Computed values

At the LDA level, Cd1 Mg1 O6 Zn4 [Cm, no. 8] shows an electron effective mass of 0.16 electron masses.

According to GGA-PBE, a two-dimensional (2D) nanosheet of Mo3 Se6 Te2 W1 has an electron effective mass of 0.51 electron masses.

According to GGA-PBEsol, ZnAl2Se4 [C2] has an electron effective mass of 0.18 electron masses.

At the PBE+D3(BJ) level, a sheet of WSeTe [P-3m1] (2 layers) shows an electron effective mass of 0.52 electron masses.

According to GGA-PBEsol, Al3 As4 In2 P1 [Imm2, no. 44] has an electron effective mass of 0.08 electron masses.

At the PBE+D3(BJ) level, a two-dimensional (2D) nanosheet of 1T-SnSSe (4-layer slab) shows an electron effective mass of 0.36 electron masses.

According to LDA, a two-dimensional (2D) nanosheet of ordered MoS1.5Se0.5 [Pm, no. 6] (1 layer thick) has an electron effective mass of 0.53 electron masses.

At the PBE+D3(BJ) level, a two-dimensional (2D) nanosheet of Mo1 Se1 Te1 [P-3m1, no. 164] (4-layer slab) shows an electron effective mass of 0.57 electron masses.

According to rSCAN, Al1 As3 Ga1 In1 [P3m1, no. 156] has an electron effective mass of 0.06 electron masses.

At the GGA-PBE level, Al3 Ga3 N8 Y2 [Pm, no. 6] shows an electron effective mass of 0.26 electron masses.

At the GGA-PBEsol level, La1 O6 Ru1 Sr2 [R-3, no. 148] (remark: doubtful: the gap is so narrow that the bands may be inverted) shows an electron effective mass of 0.76 electron masses.

At the LDA level, Al2 In1 O6 Sc1 [R3, no. 146] shows an electron effective mass of 0.43 electron masses.

According to GGA-PBE, Pt1 S4 Sn1 [C2/m, no. 12] has an electron effective mass of 0.40 electron masses.

At the GGA-PBE level, Hg1 S7 Se1 Zn7 [Pm, no. 6] shows an electron effective mass of 0.15 electron masses.

According to r²SCAN, rutile TiO2 [P4_2/mnm, no. 136] (remark: doubtful) has an electron effective mass of 0.89 electron masses. Experiment gives TiO2 (anatase, I41/amd) an electron mass of 1 m_e (approximate).

According to r²SCAN, Ga2 Nb1 O8 Ta1 [I-42d, no. 122] has an electron effective mass of 0.60 electron masses.

According to PBE+D3(BJ), Li2CuAgGa4S8 [Amm2] has an electron effective mass of 0.22 electron masses.

According to r2SCAN+rVV10, MoWTe4 [C2/m] (remark: doubtful) has an electron effective mass of 0.51 electron masses.

At the r2SCAN+rVV10 level, Al1 B2 P3 [I-4m2, no. 119] (remark: doubtful) shows an electron effective mass of 0.34 electron masses.

At the LDA level, YScIn2N4 [R-3m] (remark: doubtful) shows an electron effective mass of 0.59 electron masses.

According to GGA-PBE, C6 Ge2 Pb3 Si1 [P31m, no. 157] has an electron effective mass of 0.07 electron masses.

At the GGA-PBE level, Ba2 O12 Pb1 Sn4 Sr1 [I4/mmm, no. 139] shows an electron effective mass of 0.18 electron masses.

At the r²SCAN level, Ga2 In1 N6 Sc1 Y2 [Cm, no. 8] shows an electron effective mass of 0.21 electron masses.

According to PBE+D3(BJ), ordered SnS1.25Se0.75 [Pm, no. 6] (remark: doubtful) has an electron effective mass of 0.50 electron masses.